rhombohedral TaLiO$_3$, diffusion of interstitial Co, charge state +1, unpaired electrons: 2 by DFT-r2SCAN -> migration energy barrier E$_m$ parallel to the (0 0 1) plane 1.15 eV, three-dimensional diffusion barrier (upper limit) 1.53 eV
Ag3InGa2Se6 (I-4), Se vacancy, site 8g at 0.23 0.26 0.12 by DD-RSH-CAM -> charge-state transition level (0/2+) referenced to the VBM 0.61 eV, charge-state transition level (0/2+) under the CBM 1.09 eV, charge-state transition level (1-/0) referenced to the VBM 1.58 eV, charge-state transition level (1-/0) under the CBM 0.12 eV
trirutile-type NiSb$_2$O$_6$, neutral vacant O site, site 4f at 0.31 0.31 0, O-rich by r2SCAN+U -> formation enthalpy 4.06 eV
ordered In$_{1.5}$Ga$_{0.5}$O$_3$ (Ia-3), native O interstitial by r2SCAN with HSE06 band edges -> N$_{unpaired}$ (q = +1) 1, N$_{unpaired}$ (q = 0) 0.00, N$_{unpaired}$ (q = -2) 0.00
Ag$_3$O(10-10) surface (P-31m), O termination above 2 Ag by DFT-r2SCAN -> isotropic surface stress f (tensile positive) 1.7 N/m
MnFeAl2 (Pmmm), (001) surface, ending in half a plane of Mn over Al by DFT-r2SCAN -> outward displacement of the outermost Mn atoms relative to the slab centre -0.12 angstrom
beta-Ga$_2$O$_3$, O-F pair ($\mathrm{O_{i}}$–$\mathrm{F_{O}}$) by DFT-HSE06 (remark: F_O–O_i(-1) has rearranged away from the named sites; shallow levels aren't counted) -> lower limit of the stable charge-state range -1 e
A15 Nb3Pt (Pm-3n), (111) surface, ending in Pt over 3 Nb and, on the other side, ending in 3 Nb over Pt by DFT-r2SCAN -> surface energy γ̄ (mean of top and bottom surfaces) 2.58 J/m2, mean tensile surface stress averaged over in-plane directions 2.0 N/m
Ruddlesden-Popper HfSr$_2$O$_4$ (I4/mmm), native Hf interstitial by DD-RSH-CAM (remark: The perfect crystal gains by a distortion that a defect or a carrier set off in another calculation, so it is probably unstable at 0 K, and these numbers are for the undistorted form) -> charge-state transition level (2+/4+) referenced to the VBM 4.81 eV, charge-state transition level (2+/4+) under the CBM 1.90 eV
Co2GaAl (P4/mmm), (001) surface, ending in GaAl over 2 Co by DFT-r2SCAN -> work function φ 4.12 eV
ordered Cd$_{0.5}$Zn$_{0.5}$S (Pna2$_1$), antisite S on the Cd sublattice, in the growth that favours it most by r2SCAN with HSE06 band edges -> defect formation energy at mid-gap 2.13 eV
Ni3Si0.25Ga0.75 (Pm-3m), random alloy by DFT-r2SCAN -> mean Ni–Si NN distance 2.46 angstrom, mean Ni–Ga NN distance 2.50 angstrom
CdZn4Se4S (Imm2), self-trapped hole by DFT-r2SCAN (remark: no self-trapped carrier was found) -> E$_{trap}$ 0.00 eV
WYN$_3$ (P2$_1$/m), antisite N on the W sublattice by r2SCAN with HSE06 band edges -> charge-state transition level (1-/3+) referenced to the VBM 0.98 eV, charge-state transition level (1-/3+) under the CBM 1.40 eV
ZrSi$_2$O$_6$ (C2/c), P atom occupying a Si lattice site, in the growth that favours it most by r2SCAN with HSE06 band edges (remark: further charges may be stable) -> defect formation energy at mid-gap -0.30 eV
Al$_2$O$_3$ (Pna2$_1$), Ga atom occupying an Al lattice site, site 4a at 0.18 0.35 0.2, in the growth that favours it most by r2SCAN with HSE06 band edges -> E$_{form}$ at the VBM (q = 0) 0.14 eV, E$_{form}$ at the VBM (q = -1) 7.08 eV, E$_{form}$ at the VBM (q = -2) 13.26 eV